r²SCAN+rVV10 gives PrZrCl7 in C2/m, No. 12 a formation enthalpy of -2.39 eV/atom.
DFT (PBEsol) predicts that the (111) face of ScNi3H in Pm-3m, No. 221 (spin-unpolarized) has an E_surf of 1.51 J/m2.
r²SCAN+rVV10 gives Zr(CO3)2 in P21/c, No. 14 a density ρ of 3.20 g/cc, a ΔE vs. competing phases of 22 meV/atom and a cohesive energy per atom of 6.45 eV/atom.
DFT (PBEsol) predicts that Ni2Pd4Te in P4/mmm has a formation enthalpy of -0.05 eV/atom.
r²SCAN+rVV10 gives Ba2Mn2Zn2As2Te3 in I-4m2 an elastic shear modulus of 25 GPa and an elastic modulus (E) of 64 GPa.
r²SCAN+U gives BaCa2CuFe2O7 in P4/mmm, No. 123 an elastic shear modulus of 68 GPa and an elastic modulus (E) of 176 GPa.
r2SCAN meta-GGA gives Zr2CuSi in C2/m a density ρ of 6.40 g/cc, a ΔE vs. competing phases of 68 meV/atom, a cohesive energy per atom of 5.57 eV/atom and a DOS(EF) of 0.60 per eV per atom.
r2SCAN meta-GGA gives Co2Hf2NbN5 in P1, No. 1 a volume of 10.9 A^3/atom.
r2SCAN meta-GGA predicts that Cu4Si3 in I-4m2, No. 119 has a net magnetic moment μ of 0.00 Bohr magnetons per atom.
r2SCAN meta-GGA predicts that Cu2AgIn3 in P6/mmm, No. 191 has a net magnetic moment μ of 0.00 Bohr magnetons per atom.
r²SCAN+rVV10 predicts that La2HfO4 in C2/m has a net magnetic moment μ of 0.00 Bohr magnetons per atom.
r2SCAN meta-GGA predicts that LaPd3 in P63/mmc, No. 194 has a net magnetic moment μ of 0.00 Bohr magnetons per atom.
r²SCAN+U+rVV10 predicts that MnRuO3(SO4) in Cmc21, No. 36 has a density ρ of 2.75 g/cc and a ΔE vs. competing phases of 165 meV/atom.
r2SCAN meta-GGA gives Ba10Ni5O17 in Immm, No. 71 a density ρ of 6.28 g/cc, a ΔE vs. competing phases of 30 meV/atom, a cohesive energy per atom of 5.09 eV/atom and a DOS(EF) of 0.06 per eV per atom.
r2SCAN meta-GGA predicts that Mg4SnB2 in I4/mmm, No. 139 has a density ρ of 2.76 g/cc, a ΔE vs. competing phases of 374 meV/atom, a cohesive energy per atom of 3.03 eV/atom and a DOS(EF) of 0.34 per eV per atom.
r²SCAN+rVV10 gives Ge3As6S in C2/m, No. 12 a volume of 23.9 A^3/atom.